First-principles data

We ran rev-vdW-DF2 on vanadium on W's site beside a vacancy of Se in free-standing monolayer 2H-WSe2 (remark: a carrier spreads over the cell; not checked against measurements) and found that its formation energy when neutral (from bcc V, bcc W and solid Se) is 2.48 eV.
We ran scalar-relativistic r2SCAN on an isolated pair of neutral Be and Ag atoms (lowest electronic state found, head-on collision, by centre-of-mass energy) (remark: not checked against measurements) and found that its distance of closest approach (at 1 eV) is 1.579 Å, its distance of closest approach (at 3 eV) is 1.457 Å, its distance of closest approach (at 10 eV) is 1.245 Å, its distance of closest approach (at 30 eV) is 1.018 Å, its distance of closest approach (at 100 eV) is 0.777 Å and its distance of closest approach (at 300 eV) is 0.557 Å.
We ran RPBE + dilute-defect thermodynamics on a missing molybdenum atom (V_{Mo}) in Mo5Si3 (space group I4/mcm, no. 140) (16-fold site with m.. symmetry) (remark: the same calculation in r2SCAN missed its lab check on diffusion in compounds) and found that its effective (Arrhenius) formation energy at 300 °C (stoichiometric crystal) is 1.76 eV, its effective (Arrhenius) formation energy at 300 °C (0.2 at.% excess Mo) is 2.14 eV and its effective (Arrhenius) formation energy at 300 °C (0.2 at.% excess Si) is 1.16 eV.
When the aqueous conversion of [Ce(C2O4)(H2O)6]⁺ (square antiprismatic, doublet, ligand bound by 2 carboxyl O) to [Ce(C2O4)(H2O)7]⁺ (capped square antiprismatic, doublet, ligand bound by 2 carboxyl O) (balanced by liquid water; ligand, in any protonation state: oxalate) is calculated with ωB97M-V/SMD//B3LYP-D4 with 12 explicit outer waters and a learned potential's vibrations (remark: not checked against measurements; unsure by about 10 kJ/mol), the standard Gibbs energy change at 25 °C is 41.0 kJ/mol.
When Mg2Cu3Si (space group P63/mmc) is calculated with RPBE + Boltzmann transport (remark: the same calculation in r2SCAN missed its lab check), the phonon-limited resistivity at 673 K (along a) is 29.8 μΩ cm, the phonon-limited resistivity at 673 K (along c) is 13.2 μΩ cm and the phonon-limited resistivity at 673 K (averaged over directions) is 21.0 μΩ cm.
We ran scalar-relativistic MP2 on an isolated S⁰–S⁰ atom pair (lowest-energy state found, with respect to the isolated atoms) (remark: not checked against measurements) and found that its interaction energy (0.15 Å apart) is 9260.4 eV, its interaction energy (0.2 Å apart) is 5340.9 eV, its interaction energy (0.25 Å apart) is 3357.1 eV, its interaction energy (0.3 Å apart) is 2279.2 eV, its interaction energy (0.35 Å apart) is 1658.3 eV and its interaction energy (0.4 Å apart) is 1205.0 eV.
We ran LAK on r2SCAN geometries on Si3Ge:Te (P-4m2, [Te] = 2.5×10²⁰ cm⁻³, 2.08% of Ge sites) (ordered alloy, neutral dopants in a periodic supercell, undoped r2SCAN lattice parameters, without SOC) (remark: not checked against measurements; its carriers are neither clearly free nor bound; the conduction band edge is ill-defined) and found that its shift on doping of the lowest level into which the conduction band edge splits is -0.203 eV, its spectral weight of the lowest level into which the conduction band edge splits is 73 %, its shift on doping of the second-lowest level into which the conduction band edge splits is 0.172 eV and its spectral weight of the second-lowest level into which the conduction band edge splits is 18 %.
When an O atom (bonded to 1 In, 1 Ga and 1 Zn at 1.84 to 2.07 Å) in InGaZnO4 quenched into the amorphous state at 3 K ps⁻¹ (defect-free, melt-quenched sample 2) is calculated with r2SCAN with semicore states (remark: such values missed their lab check; a learned potential made the glass), the quadrupole coupling C_Q of ¹⁷O is 4.33 MHz.
We ran RPBE on r2SCAN geometries on Au on Ta's site in TaSi2 (space group P6222) (remark: not checked against measurements) and found that its solution energy (against bulk Au and bulk Ta) is 3.62 eV.
When an iron-for-titanium substitution (Fe_{Ti}) in macedonite (O3PbTi) is calculated with HSE06 (remark: this charge state isn't settled), the distance from the Fe atom to its nearest neighbour, O (charge -1) is 1.81 Å, the displacement of the Fe atom from the lattice site (charge -1) is 0.10 Å, the distance from the Fe atom to its nearest neighbour, O (charge -2) is 1.90 Å, the displacement of the Fe atom from the lattice site (charge -2) is 0.20 Å, the distance from the Fe atom to its nearest neighbour, O (charge -4) is 1.91 Å and the displacement of the Fe atom from the lattice site (charge -4) is 0.23 Å.
When the reaction in water of the H2PO4⁻ anion with the silicon nitride model compound Si(NHSiH3)3-NH2 to break the Si–N bond (3 extra explicit H2O, [etchant] = 1 M, associative pathway) is calculated with r2SCAN-D4/SMD//B3LYP-D4 (remark: this method missed its lab check; the change with temperature is unreliable; ωB97M-V's Si-N barriers are far below those from measured etch rates), the log10 of the Eyring rate per bond in s⁻¹ (80 °C, 1 mol/L of etchant) is 6.2 and the log10 of the Eyring rate per bond in s⁻¹ (160 °C, 1 mol/L of etchant) is 5.5.
We ran HSE06 on defect complex V_O + 2 H near the heterointerface of an amorphous HfO2 film on amorphous SiO2 (0.3 Å from interface 1 on the amorphous HfO2 side) (remark: one site in one model; a lower structure may be missing; not checked against measurements) and found that its binding energy (positive if bound) relative to 2 free H atoms (charge +2 before and after) is 4.50 eV and its binding energy (positive if bound) relative to 2 free H atoms (Fermi level at mid-gap of amorphous HfO2) is 4.50 eV.
We ran HSE06-D3(BJ) on r2SCAN+rVV10 geometries on AbC AcB-stacked antiparallel bilayer SnS2 (εxx = εyy = -2%, atomic planes listed from the bottom, A/B/C for anions and a/b/c for cations) (remark: not checked against measurements) and found that its electrostatic potential step (vacuum above minus below) is 1.4 mV.
When the reaction O-H* + MoO2Cl2 → O-MoO2Cl* + HCl at a full inhibitor layer of 1,3-diisopropylimidazol-2-ylidene (bound by IiPr → IiPr*; 0.9 per nm²) on non-crystalline Al2O3 with 7.2 surface OH groups per square nanometer (1.11 nm² slab cell, gas phase at 10 Pa) is calculated with transition-state theory on rev-vdW-DF2//r2SCAN+rVV10 (remark: not checked against measurements; one patch of a glass that a learned potential made; the slab has a lower form; with estimated vibrations), the Arrhenius activation energy of the reaction from the adsorbed state (400 °C) is 0.69 eV, the log10 of the rate constant of the reaction from the adsorbed state in s⁻¹ (400 °C) is 8.0, the log10 of the reverse rate constant in s⁻¹ (400 °C) is 7.5, the Arrhenius activation energy of desorption of the gaseous product (400 °C) is 0.62 eV, the log10 of the rate constant of desorption of the gaseous product in s⁻¹ (400 °C) is 10.6 and the log10 of the reaction probability per collision (400 °C) is 0.0.
We ran PBEsol ΔSCF on r2SCAN geometries on Rh on Si's site in diamond cubic Si (space group Fd-3m) (charge +1, atom: Si with 1 Rh at 2.33 Å and 3 Si at 2.37 Å, 2.3 Å from the defect) (remark: such values missed their lab check; one k-point can split like atoms by about 0.3 eV; the frozen core may make Si's shifts 10 to 20% too large; less sure, as charge may have moved towards the hole) and found that its core-level Si 2p binding-energy shift (relative to the perfect crystal) is 0.32 eV.
We ran B3LYP-D4/C-PCM with no outer waters on aqueous [MoO2F3(H2O)]⁻ (distorted octahedral, singlet) and found that its highest harmonic wavenumber is 3834 cm-1.